Calculated properties

formula  symmetry  method  result
CuAlW2O8  C2/c  r²SCAN  highest Γ-point phonon frequency of the simulation cell 897.8 cm^-1
FePb2  Fmmm, orthorhombic  SevenNet-l3i5 (machine-learned potential)  highest Γ-point phonon frequency of the simulation cell 123.7 cm^-1
Li2TeSeO6F2  Cm, monoclinic  r²SCAN+D4  highest Γ-point phonon frequency of the simulation cell 998.6 cm^-1; ΔE_mix vs. C2/m LiSeO3F and C2/m LiTeO3F 3.402 meV/atom
Au2Pb2BiSb  P-4m2, tetragonal  r²SCAN  highest Γ-point phonon frequency of the simulation cell 108.8 cm^-1; ΔE_mix vs. F-43m AuPbSb and F-43m AuPbBi 0.202 meV/atom
Ba2SH2  I4/mmm, tetragonal  PET-OMat-S+D3(BJ) (machine-learned potential)  highest Γ-point phonon frequency of the simulation cell 920.9 cm^-1
Cs3KI4  Cmmm, orthorhombic  SOGGA11-X  highest Γ-point phonon frequency of the simulation cell 87.91 cm^-1
K4Cu4SeS3  Imm2, orthorhombic  HSE  highest Γ-point phonon frequency of the simulation cell 300.7 cm^-1; ΔE_mix vs. P63/mmc KCuSe and P63/mmc KCuS 3.900 meV/atom
Mg2BiAsO6  Cmcm  r²SCAN  highest Γ-point phonon frequency of the simulation cell 942.0 cm^-1